Task: estimate the r²SCAN+rVV10 result for the (100) face of sodium bismuth telluride (NaBiTe₂) (space group Fd-3m, no. 227).
Answer: ionization potential (IP) 5.08 eV

Q: What does DD-RSH-CAM with spin-orbit coupling give for BiAsO₃ (space group P2₁/c, no. 14)?
A: The calculated energy band gap is 4.32 eV.